First-principles data

crystal	space group	system	theory	remark	result
Cu	Fm-3m	V-C pair (V on Cu's site and interstitial C), 108-site supercell, 3.06 Å apart, sharing 3 host neighbours, C beside 6 Cu	r²SCAN	-	shortest carbon-copper distance 1.90 Å
indium zinc oxide (amorphous, 1 In per 2 Zn)	-	Zn atom (bonded to 4 O; 3.27 Å from the defect) at interstitial H (charge -1; as a hydroxyl; nearest metals Zn at 2.2 Å, Zn at 2.2 Å, Zn at 2.6 Å, In at 2.7 Å and In at 2.9 Å)	HSE06 on r²SCAN geometries	such values missed their lab check; a learned potential made the glass; it may ionize in a larger cell; metals trap two of the electrons, and in HSE06 such forms are almost never as stable as charge +1	C_Q(⁶⁷Zn) 17.4 MHz
gaseous P(NMe2)3	-	name: tris(dimethylamino)phosphine	binary-encounter-Bethe (BEB) theory on G0W0 levels//ωB97X-D3(BJ)	not checked against measurements	total electron-impact ionization cross section Q_ion(50 eV) 28.5 Å²; total electron-impact ionization cross section Q_ion(70 eV) 30.0 Å²; total electron-impact ionization cross section Q_ion(100 eV) 29.0 Å²; total electron-impact ionization cross section Q_ion(200 eV) 22.8 Å²; total electron-impact ionization cross section Q_ion(500 eV) 13.2 Å²; total electron-impact ionization cross section Q_ion(1000 eV) 7.99 Å²
Ag	Fm3̄m, no. 225	under (110)[001] shear, all other stress components relaxed	GGA-PBEsol	the same calculation in r2SCAN missed its lab check; in r2SCAN an instability sets in before the peak	ideal shear strength (first maximum of the true stress) 8.37 GPa